Calculated properties

With DFT-r2SCAN, we obtain for a freestanding [0001]-oriented nanowire, 1.07 nm in diameter, of hexagonal titanium (space group P63/mmc) (periodic cell containing 24 atoms) (remark: not checked against measurements; magnetic here, unlike the bulk, perhaps spuriously) an E − E_bulk per atom at 0 K of 0.861 eV/atom and an energy relative to bulk, normalised to the nominal surface area (T = 0 K) of 2.13 J/m2. Calculations on a freestanding [2-1-10]-oriented nanowire, 0.47 nm in diameter, of trigonal tantalum heminitride (space group P-3m1) (Ta2N2 per period, 4 atoms in total) with DFT-r2SCAN (remark: not checked against measurements; magnetic here, unlike the bulk, perhaps spuriously) yield an excess energy over the bulk crystal (0 K, surplus atoms referred to N2) of 1.378 eV/atom and an excess energy per nominal surface area (0 K, surplus atoms referred to N2) of 1.94 J/m². With RPBE on rescaled r2SCAN geometries, we obtain for a free-standing 1.03 nm thick (100) film of OsSi (space group Pm-3m) (7 atomic layers, both faces Si-terminated) (remark: not checked against measurements) an energy per atom relative to the bulk crystal at 0 K (excess atoms referenced to diamond-structure Si) of 0.304 eV/atom and an excess energy per unit nominal surface area at 0 K with diamond-structure silicon as the reference for surplus atoms of 1.93 J/m2. Calculations on a freestanding [111]-oriented nanowire, 0.42 nm in diameter, of cubic tantalum(III) nitride (space group Fm-3m) (Ta5N5 per period, 10 atoms in total) with PBEsol on rescaled r2SCAN geometries (remark: not checked against measurements) yield an E − E_bulk per atom at 0 K of 1.767 eV/atom and an energy relative to bulk, normalised to the nominal surface area (T = 0 K) of 2.83 J/m2. Calculations on a free-standing 1.26 nm thick (101) film of Ru2Al3 (space group I4/mmm) (21 atomic layers, both faces Al-terminated and cut 0.58 Å above the next Al layer) with PBEsol on rescaled r2SCAN geometries (remark: not checked against measurements) yield an E − E_bulk per atom (0 K, μ of excess atoms set to that of metallic Al) of 0.249 eV/atom and a 0 K surface excess energy per nominal area with a metallic Al reservoir for off-stoichiometric atoms of 1.87 J/m2.